Simulation summary

extra cobalt atom in amorphous SiO2 with an OH content of one group per six Si atoms, net charge +1, mean of the cells
functional: r2SCAN
remark: not checked against measurements; the glass is a bond-switching model
barrier for 10 Å migration out of its deepest site: 0.89 eV

added Rh atom in a-HfAl2O5, net charge +1, mean of the cells
functional: r²SCAN+rVV10 on r²SCAN geometries
remark: not checked against measurements; a learned potential made the glass; may be too low, as a lower state was found; a lower path may be missing
barrier for 10 Å migration out of its deepest site: 2.67 eV

added Au atom in a-SiO2, net charge +1, mean of the cells
functional: HSE06 on r²SCAN geometries
remark: the same calculation in r2SCAN missed its lab check; a learned potential made the glass
barrier for 10 Å migration out of its deepest site: 0.82 eV

one extra Ni atom in organosilicate glass (SiCOH) with a 1:1 methyl:Si ratio, net charge +1, mean of the cells
functional: r2SCAN
remark: not checked against measurements; the glass is a bond-switching model
barrier for 10 Å migration out of its deepest site: 1.00 eV

an extra Au atom in hydrogenated amorphous silicon nitride (SiN:H) with 20% H, charge +1, mean over cells
functional: r²SCAN+rVV10 on r²SCAN geometries
remark: not checked against measurements; the glass is a bond-switching model; the guest binds to a flaw of the glass in some cells
barrier for 10 Å migration out of its deepest site: 2.26 eV

an extra La atom in amorphous Zn2SiO4, charge +3, mean over cells
functional: HSE06 on r²SCAN geometries
remark: not checked against measurements; a learned potential made the glass; a lower path may be missing
barrier for 10 Å migration out of its deepest site: 3.71 eV

an extra Mo atom in amorphous Sc2O3, charge +4, mean over cells
functional: DD-PBE0 on r²SCAN geometries
remark: not checked against measurements; a learned potential made the glass; a lower path may be missing
barrier for 10 Å migration out of its deepest site: 5.57 eV

added Y atom in a-Ta3N5, net charge +3, mean of the cells
functional: DD-PBE0 on r²SCAN geometries
remark: not checked against measurements; a learned potential made the glass; a lower path may be missing
barrier for 10 Å migration out of its deepest site: 4.58 eV

added Rh atom in a-TeO2, net charge 0, mean of the cells
functional: PBEsol on r²SCAN geometries
remark: not checked against measurements; a learned potential made the glass; a lower path may be missing
barrier for 10 Å migration out of its deepest site: 2.13 eV

added Au atom in a-SiCN:H (H content 39 at.%), net charge 0, mean of the cells
functional: r2SCAN
remark: not checked against measurements; the glass is a bond-switching model; a lower path may be missing; charge or spin leaves the guest in some cells
barrier for 10 Å migration out of its deepest site: 1.44 eV

extra Ir atom in methyl-doped organosilicate glass (SiCOH) at one CH3 to three Si, net charge 0, mean of the cells
functional: HSE06 on r²SCAN geometries
remark: not checked against measurements; the glass is a bond-switching model; a lower path may be missing
barrier for 10 Å migration out of its deepest site: 2.24 eV

an extra Ge atom in amorphous ZrO2, charge +4, mean over cells
functional: DD-PBE0 on r²SCAN geometries
remark: not checked against measurements; a learned potential made the glass; a lower path may be missing; a saddle is unconfirmed
barrier for 10 Å migration out of its deepest site: 4.12 eV

added Co atom in a-Sc2O3, net charge +2, mean of the cells
functional: r2SCAN
remark: not checked against measurements; a learned potential made the glass
barrier for 10 Å migration out of its deepest site: 1.82 eV

an extra La atom in silicon-rich hydrogenated amorphous silicon nitride (SiN:H) with 13% H, charge +1, mean over cells
functional: r2SCAN
remark: not checked against measurements; the glass is a bond-switching model
barrier for 10 Å migration out of its deepest site: 3.23 eV

added Mo atom in a-Zr2Al2O7, net charge +3, mean of the cells
functional: r2SCAN
remark: not checked against measurements; a learned potential made the glass; a lower path may be missing
barrier for 10 Å migration out of its deepest site: 4.90 eV

added Ti atom in a-In2O3, net charge +4, mean of the cells
functional: HSE06 on r²SCAN geometries
remark: not checked against measurements; a learned potential made the glass; may be too low, as a lower state was found; a lower path may be missing
barrier for 10 Å migration out of its deepest site: 2.92 eV

additional iridium atom in an a-C:H matrix with 36 atomic percent hydrogen, net charge 0, mean of the cells
functional: r²SCAN+rVV10 on r²SCAN geometries
remark: not checked against measurements; the glass is a bond-switching model; charge or spin leaves the guest in some cells; a saddle is unconfirmed; a lower path may be missing
barrier for 10 Å migration out of its deepest site: 3.42 eV

an extra Ag atom in amorphous AlN, charge 0, mean over cells
functional: r2SCAN
remark: not checked against measurements; a learned potential made the glass; charge or spin leaves the guest in some cells; may be too low, as a lower state was found; a lower path may be missing
barrier for 10 Å migration out of its deepest site: 2.89 eV

an extra Ir atom in amorphous La2Si2O7, charge 0, mean over cells
functional: HSE06 on r²SCAN geometries
remark: not checked against measurements; a learned potential made the glass
barrier for 10 Å migration out of its deepest site: 2.42 eV

added Ir atom in a-Al2SiO5, net charge +1, mean of the cells
functional: r2SCAN
remark: not checked against measurements; a learned potential made the glass; a saddle is unconfirmed
barrier for 10 Å migration out of its deepest site: 2.53 eV

added Ti atom in a-Al2O3, net charge +3, mean of the cells
functional: DD-PBE0 on r²SCAN geometries
remark: not checked against measurements; a learned potential made the glass; a lower path may be missing
barrier for 10 Å migration out of its deepest site: 4.16 eV

one extra Mn atom in organosilicate glass (SiCOH) with a 1:1 methyl:Si ratio, net charge 0, mean of the cells
functional: DD-PBE0 on r²SCAN geometries
remark: not checked against measurements; the glass is a bond-switching model; an electronic state is unsure
barrier for 10 Å migration out of its deepest site: 2.98 eV

isolated Mo atom dissolved interstitially in an amorphous Si-rich SiN:H dielectric (H atomic fraction 13%), net charge 0, mean of the cells
functional: HSE06 on r²SCAN geometries
remark: not checked against measurements; the glass is a bond-switching model; a lower path may be missing
barrier for 10 Å migration out of its deepest site: 3.57 eV

added Co atom in a-Si4O5N2, net charge 0, mean of the cells
functional: r2SCAN
remark: not checked against measurements; a learned potential made the glass; charge or spin leaves the guest in some cells; an electronic state is unsure; a lower path may be missing
barrier for 10 Å migration out of its deepest site: 2.19 eV

an extra Ga atom in amorphous TiO2, charge +3, mean over cells
functional: HSE06 on r²SCAN geometries
remark: not checked against measurements; a learned potential made the glass; a lower path may be missing
barrier for 10 Å migration out of its deepest site: 2.07 eV

excess Mo atom in BPSG with B:P:Si = 3:2:14, net charge +1, mean of the cells
functional: DD-PBE0 on r²SCAN geometries
remark: not checked against measurements; the glass is a bond-switching model; an electronic state is unsure
barrier for 10 Å migration out of its deepest site: 2.02 eV

added Al atom in a-MgAl2O4, net charge +3, mean of the cells
functional: HSE06 on r²SCAN geometries
remark: not checked against measurements; a learned potential made the glass; a lower path may be missing
barrier for 10 Å migration out of its deepest site: 3.18 eV

added Sb atom in a-La2O3, net charge +3, mean of the cells
functional: r2SCAN
remark: not checked against measurements; a learned potential made the glass; a saddle is unconfirmed; a lower path may be missing; the glass settles at the lowest site, which raises the barrier
barrier for 10 Å migration out of its deepest site: 7.18 eV

added Mo atom in a-Na2Si2O5, net charge +2, mean of the cells
functional: PBEsol on r²SCAN geometries
remark: not checked against measurements; a learned potential made the glass; a lower path may be missing
barrier for 10 Å migration out of its deepest site: 2.25 eV

added Cs atom in a-La2O3, net charge +1, mean of the cells
functional: HSE06 on r²SCAN geometries
remark: not checked against measurements; a learned potential made the glass; a saddle is unconfirmed; a lower path may be missing; the glass settles at the lowest site, which raises the barrier
barrier for 10 Å migration out of its deepest site: 3.27 eV

added Mo atom in a-Al2SiO5, net charge +2, mean of the cells
functional: HSE06 on r²SCAN geometries
remark: not checked against measurements; a learned potential made the glass; a lower path may be missing
barrier for 10 Å migration out of its deepest site: 2.55 eV

added Ag atom in a-HfO2, net charge +1, mean of the cells
functional: r2SCAN
remark: not checked against measurements; a learned potential made the glass; a lower path may be missing; the glass settles at the lowest site, which raises the barrier
barrier for 10 Å migration out of its deepest site: 2.74 eV